| Crystal | Space group | Case | Method | Result |
|---|---|---|---|---|
| G-phase Mn6Ni16Si7 | - | - | Meep, on r²SCAN | extinction ratio of the wire grid at 365 nm 25.2 dB; optical transmission through the wire-grid polarizer (WGP) at 365 nm 66 % |
| orthorhombic indium monosulfide | No. 58 | - | r²SCAN+rVV10 | aa component of the lattice thermal conductivity tensor at 300 K (BTE with r2SCAN force constants) 3.58 W m-1 K-1; phonon thermal conductivity along b at 300 K from r²SCAN Boltzmann transport calculations 5.83 W m-1 K-1; lattice thermal conductivity κ_L in the c direction at 300 K from the phonon BTE with the r2SCAN functional 8.44 W m-1 K-1; phonon mean free path at which the normalized cumulative κ_L reaches 0.5 (BTE with r2SCAN, T = 300 K) 90.6 nm; isotope-pure κ_ph at T = 300 K, averaged over directions (BTE, r2SCAN) 5.96 W m-1 K-1; four-phonon scattering rate of heat-carrying phonons normalized to their total rate at 300 K (Boltzmann equation, r2SCAN functional) 6.1 % |
| NbTe4 | P4/mcc | - | r²SCAN+rVV10 | smallest principal value of ħω_p 1.93 eV; E_p,mid/E_p,max of the three principal plasma energies 0.63; solar absorptance α_s (flat surface) 56 %; T_vis (daylight, 200 nm thick film) 0.00 %; −Re(ε)/Im(ε) at a wavelength of 555 nm 0.00; 555 nm reflectivity 43 % |
| MgAg6In2 | No. 136 | - | r2SCAN | density ρ 9.02 g cm⁻³; energy above the convex hull of competing phases 15 meV/atom; cohesive energy (E_coh) 2.72 eV per atom; DOS at E_F 0.27 per eV per atom |
| orthorhombic perovskite CaVO3 | - | element: O | PBEsol, harmonic | minimum PBEsol ω_opt at Γ (< 0 if imaginary) 134 cm⁻¹; PBEsol maximum zone-center phonon frequency without the nonanalytic term 761 cm⁻¹; PBEsol-calculated frequency of the lowest-lying cell-doubling phonon (negative for an unstable mode) 98 cm⁻¹; largest imaginary phonon frequency from PBEsol (shown as negative, 0 if none) 0 cm⁻¹; highest phonon frequency calculated with PBEsol 761 cm⁻¹; PBEsol mean phonon frequency ⟨ω⟩ 353 cm⁻¹ |
| Cd3PI2Cl | Pm | carriers: both | HSE06 | minimum vertical separation between the two lowest conduction bands near the CBM (HSE06) 0.94 eV; minimum direct CB1–CB2 splitting near the CBM (HSE06, up to 5 eV) 0.94 eV; smallest principal hole effective mass (HSE06) 0.31 m₀; HSE06 hole effective mass along the heaviest direction 7.00 m₀; valence-band DOS effective mass m_d* from HSE06 1.06 m₀; assured hole density-of-states effective mass (HSE06) 1.06 m₀ |
| ZrNbO4 | C2/m | - | r²SCANh | high-frequency dielectric constant ε_∞ 5.34; wavenumber of the lowest optical phonon at the Γ point -102 cm⁻¹; highest Γ-point phonon frequency including LO–TO splitting 947 cm⁻¹ |
| Hf8C3N4 | C2/m | - | r2SCAN | incompressibility 246 GPa |
| MgHfN2 | No. 166 | - | r2SCAN | formation energy -1.7 eV per atom |
| CaBi4S7 | No. 12 | - | r²SCAN+rVV10 | density ρ 5.97 g cm⁻³; energy above the convex hull of competing phases 13 meV/atom; cohesive energy (E_coh) 3.61 eV per atom |
| HgTl6 | R-3 | (21-31) surface | r2SCAN | surface energy γ 0.3 J m-2 |
| Sr8Bi4OF2 | No. 139 | - | r²SCAN with the gap of HSE06, with independent particles | extinction coefficient κ of the film at a wavelength of 248 nm 1.98; n (film, λ = 248 nm) 1.78 |